tetragonal RhZr2Mg (space group P4mm, #99), 1.5 GPa by HSE06 → DOS within ~0.2 eV of EF 0.373 states/eV per atom, ⟨vF⟩ 4.976 10⁵ m/s
hexagonal ordered Ba0.5Sr0.5 (space group P-6m2, #187) by PBEsol → DOS within ~0.2 eV of EF 1.413 states/eV per atom, ⟨vF⟩ 2.427 10⁵ m/s, Drude ħω_p (rms average over x, y and z) 2.017 eV, ωp (basal plane) 1.906 eV, c-axis Drude plasma frequency 2.222 eV, orientationally averaged ρλ figure of merit 30.81 10⁻¹⁶ Ω m²
orthorhombic CuCd2Ti6 (space group Fmmm, #69), +2.25% [010] uniaxial strain by HSE06 → DOS within ~0.2 eV of EF 0.377 states/eV per atom
rhombohedral AlCdF6 (space group R-3, #148) by PBEsol → DOS within ~0.2 eV of EF 1.281 states/eV per atom